Task: estimate the DFT (PBEsol) result for potassium chromium trifluoride (space group Pm-3m, cubic) (P = 8 GPa).
Answer: net magnetization 0.80 Bohr magnetons per atom

When La2Ti2O7 (monoclinic perovskite, P21) is measured, the band gap is 3.8 eV.
Task: estimate the HSE06 hybrid DFT result for pyrochlore lanthanum dititanate.
Answer: calculated energy band gap 4.46 eV

Task: estimate the PET-MAD-S 1.6 (machine-learned potential) result for HfWGeSiO8 (space group P-1) (remark: without LO-TO splitting).
Answer: highest Γ-point phonon frequency 850 cm⁻¹

Task: estimate the HSE06@PBE result for Hf3Si3N8 (space group C2, monoclinic).
Answer: calculated lowest direct bandgap 3.077 eV